Calculated properties

| Compound | Space group | Case | Functional | Result |
|---|---|---|---|---|
| 2H-CuO2Y | P63/mmc | -4.5% biaxial strain in the (0001) plane, other dimensions held | HSE06 | average nearest-neighbour interatomic distance 1.899 Å; shortest Cu nearest-neighbour distance 1.796 Å; longest Cu–X distance (X = first-shell neighbor) 1.796 Å |
| Al4As3Ga2N3 | P3m1 | +1.6% uniaxial strain along [1-100], other dimensions held | PBEsol | average nearest-neighbour interatomic distance 2.086 Å; shortest As nearest-neighbour distance 2.333 Å; longest As–X distance (X = first-shell neighbor) 2.477 Å |
| MgGe2Sn2O5 | Cm | on the lattice of MgCd2Sn2O5 | PBEsol | average nearest-neighbour interatomic distance 1.990 Å; avg. 1NN shell distance (Ge site) 2.179 Å |
| IrPd8 | I4/mmm | on the lattice of IrFe8 | PBEsol | average nearest-neighbour interatomic distance 2.461 Å; average Pd-site bond length (12 nearest neighbors) 2.470 Å |
| ZnCN2 | R-3m | +2% uniaxial strain along [1-100], other dimensions held | r2SCAN+rVV10 | average nearest-neighbour interatomic distance 1.465 Å; shortest N nearest-neighbour distance 1.230 Å; longest N–X distance (X = first-shell neighbor) 1.230 Å |
| Co3Ga2Mn | P-3m1 | +2.4% uniaxial strain along [1-100], other dimensions held | r2SCAN | average nearest-neighbour interatomic distance 2.435 Å; shortest Co nearest-neighbour distance 2.406 Å; longest Co–X distance (X = first-shell neighbor) 2.891 Å |
| BaO6PbTi2 | Amm2 | +2.4% uniaxial strain along [010], other dimensions held | r2SCAN | average nearest-neighbour interatomic distance 2.027 Å; shortest O nearest-neighbour distance 1.853 Å; longest O–X distance (X = first-shell neighbor) 2.000 Å |
| MoN | P63/mmc | -1.5% biaxial strain in the (11-20) plane, other dimensions held | r2SCAN | average nearest-neighbour interatomic distance 2.129 Å; shortest Mo nearest-neighbour distance 2.112 Å; longest Mo–X distance (X = first-shell neighbor) 2.185 Å |
| Pd3Ag2 | P4/mmm | +2% biaxial strain in the (001) plane, other dimensions held | r2SCAN | average nearest-neighbour interatomic distance 2.832 Å; shortest Pd nearest-neighbour distance 2.786 Å; longest Pd–X distance (X = first-shell neighbor) 2.873 Å |
| B2Co3Sc | P6/mmm | +2.25% shear strain between [11-20] and [0001] | r2SCAN | average nearest-neighbour interatomic distance 2.147 Å; shortest Co nearest-neighbour distance 2.009 Å; longest Co–X distance (X = first-shell neighbor) 2.049 Å |
| Hf3Ga2 | P4/mbm | on the lattice of Hf3Si2 | r2SCAN | average nearest-neighbour interatomic distance 2.614 Å; average Ga-site bond length (9 nearest neighbors) 2.736 Å |
| InLa4PbRh4 | C2/m | on the lattice of La4Rh4InGa | r2SCAN | average nearest-neighbour interatomic distance 2.763 Å; average Pb-site bond length (4 nearest neighbors) 2.774 Å |